DFT results

* SrScBi3 (space group Pbcm): r2SCAN+rVV10 magnitude of e²qQ/h at the Sc site 8.54 MHz, highest nuclear quadrupole resonance frequency of scandium 1.64 MHz